Computed values

[r2SCAN meta-GGA] NaMg3InTe5 [P3m1]: clamped-ion permittivity ε∞ computed with the r2SCAN functional = 6.30